{"formula": "Ag2F", "sg": "P-3m1, trigonal", "case": "(10-10)-oriented surface, film 7.5 angstroms in thickness", "xc": "DFT (LDA)", "density of states within about 0.2 eV of the Fermi level [states/eV per atom]": 0.156}
{"formula": "Hf2ZrSe6", "sg": "P-3m1, trigonal", "case": "sulfur-on-selenium substitution (SSe) (site 2 of 3), site fraction 1/24", "xc": "PBE+D3(BJ)", "theoretical gap between filled and empty levels [eV]": 0.157}
{"formula": "ordered Hf0.5Ti0.5O2", "sg": "I-4m2, tetragonal", "case": "niobium-on-hafnium substitution (NbHf), site fraction 1/5", "xc": "DFT-PBEsol", "lattice constant a [Å]": 3.882, "lattice constant c [Å]": 9.951, "mean distance from the doped site to its 6 nearest neighbours [Å]": 1.977, "change in volume per atom [%]": -0.533}
{"formula": "GeCSn14", "sg": "F-43m", "xc": "GFN1-xTB (tight binding)", "highest zone-centre vibration of the computed cell [cm⁻¹]": 464.7, "energy of mixing from GeSn7 and CSn7 in the P-43m structure [meV/atom]": 1.809}
{"formula": "zinc-blende Si0.5Sn0.5", "case": "(110)-oriented surface, 6.4 Å layer with hydrogen surface passivation", "xc": "DFT-PBE", "surface energy relative to the bulk and H2 molecules [J/m²]": 0.281}
{"formula": "NbWGe2Si2", "sg": "Cm, monoclinic", "case": "(010)-oriented surface, film 4.9 angstroms in thickness", "xc": "rev-vdW-DF2", "theoretical band gap [eV]": 0.00}
{"formula": "ZrSn3Se8", "sg": "P-3m1, trigonal", "xc": "DFT-HSE06", "theoretical band gap [eV]": 0.79}
{"formula": "PdNiSi2", "sg": "P21/m, monoclinic", "xc": "DFT-PBEsol", "shortest distance between two atoms [Å]": 2.268}
{"formula": "ordered Ge0.25Si0.75", "sg": "P3m1, trigonal", "case": "phosphorus-on-silicon substitution (PSi) (site 5 of 9), site fraction 1/27", "xc": "DFT-r2SCAN", "lattice constant a [Å]": 3.876, "lattice constant c [Å]": 18.97, "mean distance from the doped site to its 4 nearest neighbours [Å]": 2.368, "change in volume per atom [%]": -0.563}
{"formula": "SnSi2", "sg": "P3m1", "case": "(11-20) surface, 6.2 Å film, hydrogen-capped", "xc": "HSE06@PBE", "theoretical band gap [eV]": 2.06}
{"formula": "LiGaSSe", "sg": "Pmn21, orthorhombic", "case": "(100)-oriented surface, film 5.8 angstroms in thickness", "xc": "HSE06@PBE", "electron affinity [eV]": 3.66}
{"formula": "orthorhombic SiP", "case": "isolated sheet, number of layers: 2", "xc": "optB88-vdW", "electron affinity [eV]": 4.10}